DFT results

## Ca2Pd6P3 (P-62m)
r²SCAN results
remark: metallic, and in good metals electrons carry most of the heat
bulk over shear modulus: 2.78
longitudinal sound speed: 5.02 km/s
transverse sound speed: 2.48 km/s
mean sound speed: 2.78 km/s
Debye temperature: 321 K
minimum lattice thermal conductivity: 0.83 W/(m K)

## Sr2CoN2 (I4/mmm)
r²SCAN results
bulk over shear modulus: 1.82
longitudinal sound speed: 5.29 km/s
transverse sound speed: 2.98 km/s
mean sound speed: 3.32 km/s
Debye temperature: 373 K
minimum lattice thermal conductivity: 0.89 W/(m K)

## PtAl4B (I41/amd)
r²SCAN results
remark: metallic, and in good metals electrons carry most of the heat
bulk over shear modulus: 2.01
longitudinal sound speed: 6.23 km/s
transverse sound speed: 3.41 km/s
mean sound speed: 3.80 km/s
Debye temperature: 457 K
minimum lattice thermal conductivity: 1.2 W/(m K)

## Sc5HfAl4 (P4/mmm)
r²SCAN results
remark: metallic, and in good metals electrons carry most of the heat
bulk over shear modulus: 1.99
longitudinal sound speed: 5.68 km/s
transverse sound speed: 3.12 km/s
mean sound speed: 3.47 km/s
Debye temperature: 381 K
minimum lattice thermal conductivity: 0.90 W/(m K)

## La4SbAs2P (P2/m)
r²SCAN+rVV10 results
remark: metallic, and in good metals electrons carry most of the heat
bulk over shear modulus: 1.64
longitudinal sound speed: 4.60 km/s
transverse sound speed: 2.67 km/s
mean sound speed: 2.96 km/s
Debye temperature: 283 K
minimum lattice thermal conductivity: 0.57 W/(m K)

## YAu4Zn3 (R-3m)
r²SCAN results
remark: metallic, and in good metals electrons carry most of the heat
bulk over shear modulus: 3.90
longitudinal sound speed: 3.45 km/s
transverse sound speed: 1.51 km/s
mean sound speed: 1.70 km/s
Debye temperature: 193 K
minimum lattice thermal conductivity: 0.52 W/(m K)

## AlRu2O6 (P321)
r²SCAN results
bulk over shear modulus: 1.85
longitudinal sound speed: 8.34 km/s
transverse sound speed: 4.68 km/s
mean sound speed: 5.20 km/s
Debye temperature: 724 K
minimum lattice thermal conductivity: 2.1 W/(m K)

## Zr3Ni6Ga2 (Im-3m)
r²SCAN results
remark: metallic, and in good metals electrons carry most of the heat
bulk over shear modulus: 2.10
longitudinal sound speed: 5.69 km/s
transverse sound speed: 3.07 km/s
mean sound speed: 3.43 km/s
Debye temperature: 422 K
minimum lattice thermal conductivity: 1.1 W/(m K)

## Ti5VZn4 (P4/mmm)
r²SCAN results
remark: metallic, and in good metals electrons carry most of the heat
bulk over shear modulus: 2.19
longitudinal sound speed: 5.80 km/s
transverse sound speed: 3.09 km/s
mean sound speed: 3.45 km/s
Debye temperature: 413 K
minimum lattice thermal conductivity: 1.1 W/(m K)

## LaYCoCu (Amm2)
r²SCAN results
remark: metallic, and in good metals electrons carry most of the heat
bulk over shear modulus: 2.61
longitudinal sound speed: 3.56 km/s
transverse sound speed: 1.79 km/s
mean sound speed: 2.01 km/s
Debye temperature: 212 K
minimum lattice thermal conductivity: 0.50 W/(m K)

## heidornite (Na2Ca3B5O8(SO4)2(OH)2Cl)
r²SCAN results
bulk over shear modulus: 1.39
longitudinal sound speed: 6.39 km/s
transverse sound speed: 3.87 km/s
mean sound speed: 4.27 km/s
Debye temperature: 569 K
minimum lattice thermal conductivity: 1.6 W/(m K)

## MgFeF4 (P-1)
r²SCAN+U results
bulk over shear modulus: 1.97
longitudinal sound speed: 5.58 km/s
transverse sound speed: 3.07 km/s
mean sound speed: 3.42 km/s
Debye temperature: 450 K
minimum lattice thermal conductivity: 1.3 W/(m K)

## CaCr2As2 (I4/mmm)
r²SCAN results
remark: metallic, and in good metals electrons carry most of the heat
bulk over shear modulus: 2.62
longitudinal sound speed: 4.32 km/s
transverse sound speed: 2.17 km/s
mean sound speed: 2.44 km/s
Debye temperature: 270 K
minimum lattice thermal conductivity: 0.67 W/(m K)

## LaSc2Zn (P4/mmm)
r²SCAN results
remark: metallic, and in good metals electrons carry most of the heat
bulk over shear modulus: 1.33
longitudinal sound speed: 4.48 km/s
transverse sound speed: 2.74 km/s
mean sound speed: 3.03 km/s
Debye temperature: 311 K
minimum lattice thermal conductivity: 0.66 W/(m K)

## La2IrAgZn (P2_1/m)
r²SCAN results
remark: metallic, and in good metals electrons carry most of the heat
bulk over shear modulus: 3.54
longitudinal sound speed: 2.93 km/s
transverse sound speed: 1.33 km/s
mean sound speed: 1.50 km/s
Debye temperature: 153 K
minimum lattice thermal conductivity: 0.37 W/(m K)

## C9H7BrN2O4 (P2_1)
r²SCAN+rVV10 results
bulk over shear modulus: 2.62
longitudinal sound speed: 3.15 km/s
transverse sound speed: 1.58 km/s
mean sound speed: 1.78 km/s
Debye temperature: 241 K
minimum lattice thermal conductivity: 0.73 W/(m K)

## Ba2Pt3AuSi4 (P-4m2)
r²SCAN results
remark: metallic, and in good metals electrons carry most of the heat
bulk over shear modulus: 2.33
longitudinal sound speed: 3.97 km/s
transverse sound speed: 2.07 km/s
mean sound speed: 2.32 km/s
Debye temperature: 255 K
minimum lattice thermal conductivity: 0.61 W/(m K)

## VNiPt (Pmmm)
r²SCAN results
remark: metallic, and in good metals electrons carry most of the heat
bulk over shear modulus: 2.33
longitudinal sound speed: 5.34 km/s
transverse sound speed: 2.79 km/s
mean sound speed: 3.12 km/s
Debye temperature: 397 K
minimum lattice thermal conductivity: 1.1 W/(m K)

## C28H32Br2CuN8O2 (P-1)
r²SCAN+rVV10 results
bulk over shear modulus: 3.12
longitudinal sound speed: 3.51 km/s
transverse sound speed: 1.66 km/s
mean sound speed: 1.87 km/s
Debye temperature: 261 K
minimum lattice thermal conductivity: 0.83 W/(m K)

## Fe2NiB (Pnma)
r²SCAN results
remark: metallic, and in good metals electrons carry most of the heat
bulk over shear modulus: 2.29
longitudinal sound speed: 6.47 km/s
transverse sound speed: 3.40 km/s
mean sound speed: 3.80 km/s
Debye temperature: 530 K
minimum lattice thermal conductivity: 1.6 W/(m K)

## Sc3Pt2Au (P4/mmm)
r²SCAN results
remark: metallic, and in good metals electrons carry most of the heat
bulk over shear modulus: 3.17
longitudinal sound speed: 4.23 km/s
transverse sound speed: 1.99 km/s
mean sound speed: 2.24 km/s
Debye temperature: 254 K
minimum lattice thermal conductivity: 0.66 W/(m K)

## SrNi12B6 (R-3m)
r²SCAN results
remark: metallic, and in good metals electrons carry most of the heat
bulk over shear modulus: 1.79
longitudinal sound speed: 6.64 km/s
transverse sound speed: 3.76 km/s
mean sound speed: 4.18 km/s
Debye temperature: 575 K
minimum lattice thermal conductivity: 1.7 W/(m K)

## Sr2FeTeO6 (P-1)
r²SCAN+U results
bulk over shear modulus: 3.22
longitudinal sound speed: 5.70 km/s
transverse sound speed: 2.67 km/s
mean sound speed: 3.00 km/s
Debye temperature: 382 K
minimum lattice thermal conductivity: 1.1 W/(m K)

## Sr2ZnGaN (P2_1/m)
r²SCAN results
remark: metallic, and in good metals electrons carry most of the heat
bulk over shear modulus: 2.20
longitudinal sound speed: 3.91 km/s
transverse sound speed: 2.08 km/s
mean sound speed: 2.32 km/s
Debye temperature: 240 K
minimum lattice thermal conductivity: 0.54 W/(m K)